Calculated properties

crystal  case  theory  d_avg(W–O) [angstrom]  d_avg(W–N) [angstrom]  closest intermolecular O···H contact [angstrom]  minimum intermolecular H–H distance [angstrom]  closest intermolecular C···H contact [angstrom]  closest intermolecular W···C contact [angstrom]
solid W(C8H10NO)2O2 (C8H10NO has SMILES CC(C)([O-])c1ccccn1)  molecular solid, Pbca (No. 61), 8 formula units per unit cell  rev-vdW-DF2  1.854  2.353  2.31  2.11  2.73  4.06